First-principles data

Q: What does r2SCAN give for an O atom (neighbours Zn at 1.90 Å (which has 4 O), Zn at 1.91 Å (3 O), In at 2.03 Å (6 O); 2.78 Å from the defect) at interstitial H (charge -1; as H on metal; nearest metals Zn at 1.7 Å, In at 1.9 Å, In at 3.4 Å, Zn at 3.5 Å and Ga at 3.5 Å) in low-density amorphous InGaZnO4 (4.75 g/cm³) (remark: not checked against measurements; a learned potential made the glass; usually not the lowest form at this charge; includes a lasting rearrangement of the glass; without the cell's charged background, about 0.2 eV higher per unit of positive charge; with the core hole its sign may differ)?
A: The O 1s BE shift (initial state only) vs. mean O BE of the defect-free film is -1.19 eV and the initial-state ΔBE(O 1s) vs. the same atom without the defect is -0.43 eV.